Simulation summary

compound & system & theory & remark & Marcus capture barrier (electron capture at charge +2) [eV] \\
\hline
monoclinic HfO$_2$ & $\mathrm{C_{O}}$-$\mathrm{V_{O}}$ associate, 4-fold Hf-coordinated O site (mean distance 2.20 Å) and 3-fold Hf-coordinated O site (mean distance 2.08 Å), total magnetic moment 0 μB for q = +2 and 1 μB for q = +1, metastable configuration for q = +1 & DD-r2SCAN & it has rearranged away from the named sites; one charge is never the lowest (negative U); one vibration describes it poorly; such barriers missed their lab check, and real ones can be far lower & 0.02 \\